SbS2 (space group C2/m) by HSE06+SOC -> intrinsic electrical conductivity divided by the relaxation time at 900 K 0.00035 ×10¹⁸ per Ω m s